Computed values

silicon (100)-(2×1) surface with one NH₂ group and one hydrogen atom per dimer and the groups lined up on one side of the row, band of the rock of NH2 bonded to Si (3 modes per cell) at the reacting site before the step N-H* + SiMe3(NMe2) → N-SiMe3* + HNMe2, A_cell = 1.2 nm² | rev-vdW-DF2 (remark: not checked against measurements) | infrared intensity per cell for polarization perpendicular to the surface 1.5 km/mol
hydroxylated monoclinic HfO₂(1̄11) slab carrying 2.3 bridging and 2.3 terminal OH groups per square nanometer, band of the bend of OH bonded to two Hf (the highest in wavenumber of 5 such; one mode per cell) at the reacting site after the step O-H* + HfI4 → O-HfI3* + HI, A_cell = 1.3 nm² | DFT (PBEsol) (remark: not checked against measurements; the product may have lower forms) | infrared intensity per cell for polarization perpendicular to the surface 0.1 km/mol
a-SiO₂ terminated by OH at an areal density of 4.1 nm⁻², band of the bend of OH bonded to Si (mixed with the Si-O stretch of OH bonded to Si; motion of the slab's own bonds; the lower in wavenumber of 2 such; one mode per cell) at the reacting site before the step O-H* + Si(nPr)Cl3 → O-Si(nPr)Cl2* + HCl, A_cell = 1.5 nm² | DFT (PBEsol) (remark: not checked against measurements; one small patch, and a learned potential made the glass; less sure, as it couples to atoms that were held; rough, from few k-points) | IR intensity per cell summed over both in-plane directions 380 km/mol
bare Ru(0001), band of the in-plane vibration of H bonded to three Ru (the lower in wavenumber of 2 such; one mode per cell) at the reacting site after the step aniline → NHPh* + H* (aniline dissociates at a bond to H), 1.0 nm² cell | r2SCAN+rVV10 (remark: not checked against measurements; the product may have lower forms) | infrared intensity per cell for polarization perpendicular to the surface 1.2 km/mol
clean Si0.75Ge0.25(001)-2×1, band of the twist of SiH2 bonded to two Si (mixed with the wag of SiH2 bonded to two Si; one mode per cell) at the reacting site after the step Si2H6(g) → Si2H5* + H* (at the two atoms of one dimer (bare Si and bare Si)), 2.4 nm² cell | DFT (PBEsol) (remark: not checked against measurements; the product may have lower forms; rough, from few k-points) | IR intensity per cell summed over both in-plane directions 150 km/mol
bare (0001) surface of α-Al₂O₃, band of the umbrella of CH3 bonded to Si (3 modes per cell) at the reacting site after the step SiMe3(NMe2) → SiMe3* + NMe2*, A_cell = 1.4 nm² | rev-vdW-DF2 (remark: not checked against measurements; the product may have lower forms) | infrared intensity per cell for polarization perpendicular to the surface 14 km/mol
β-Si3N4(0001) with 6.0 NH2 and 6.0 NH per nm², band of the antisymmetric N-H stretch of hydrogen-bonded NH2 bonded to two Si (one mode per cell) at the reacting site after the step N-MoF5* + NH3 → N-MoF4(NH2)* + HF (earlier: MoF6 binds at N-H and loses F as HF; one surface proton had also moved), 1.5 nm² cell | r2SCAN+rVV10 (remark: not checked against measurements; the product may have lower forms) | infrared intensity per cell for polarization perpendicular to the surface 47 km/mol
hydroxyl-terminated bixbyite In₂O₃(111) with 3.4 bridging OH groups per square nanometer, band of the skeletal bend at Si bonded to three C and O (mixed with the skeletal bend at In bonded to six O; the lower in wavenumber of 2 such; one mode per cell) at the reacting site after the step O-H* + SiMe3(NMe2) → O-SiMe3* + HNMe2, A_cell = 1.8 nm² | r2SCAN+rVV10 (remark: not checked against measurements; noisy force constants; the product may have lower forms; less sure, as it couples to atoms that were held) | infrared intensity per cell for polarization perpendicular to the surface 2.2 km/mol
clean GaN(0001)-2×2 with Ga adatoms, band of the wag of H bonded to two Ga (one mode per cell) at the reacting site after the step H2O(g) → OH* + H* (at an adatom and the nearest rest atom (bare Ga and bare Ga)), A_cell = 1.0 nm² | DFT (PBEsol) (remark: not checked against measurements; the product may have lower forms) | infrared intensity per cell for polarization perpendicular to the surface 0.0 km/mol
germanium (100)-(2×1) surface with one OH group and one hydrogen atom per dimer and the groups lined up on one side of the row, band of the torsion of OH bonded to Ge (one mode per cell) at the reacting site after the step O-H* + HfCl4 → O-HfCl3* + HCl, A_cell = 1.3 nm² | DFT (PBEsol) (remark: not checked against measurements; the product may have lower forms) | infrared intensity per cell for polarization perpendicular to the surface 0.0 km/mol
bare AlN(10-10), band of the skeletal bend at Al bonded to four N (mixed with the rock of CH3 bonded to Al and Si; symmetric Si-C stretch of CH3 bonded to Si; the higher in wavenumber of 2 such; one mode per cell) at the reacting site after the step SiMe3(NMe2) → SiMe3* + NMe2*, A_cell = 0.9 nm² | r2SCAN+rVV10 (remark: not checked against measurements; the product may have lower forms; less sure, as it couples to atoms that were held) | infrared intensity per cell for polarization perpendicular to the surface 0.3 km/mol